First-principles data

[r2SCAN meta-GGA] La2Cu (I4/mcm): formation energy per atom = -0.05 eV/atom
[r2SCAN meta-GGA] KNaH2 (R-3m): formation energy per atom = -0.25 eV/atom
[r2SCAN+rVV10] Br3CdNa (R3c, no. 161): formation energy per atom = -1.31 eV/atom
[DFT (PBEsol)] ScPd3Ag (Cm): formation energy per atom = -0.55 eV/atom
[r2SCAN meta-GGA] BaAg2O4 (I41/a): formation energy per atom = -1.07 eV/atom
[r2SCAN+rVV10] AuNaS (Cmcm, no. 63): formation energy per atom = -0.71 eV/atom
[r2SCAN meta-GGA] H2Rh (Fm-3m, no. 225): formation energy per atom = 0.00 eV/atom
[r2SCAN+rVV10] La2O2Te (P-3m1, no. 164): formation energy per atom = -3.23 eV/atom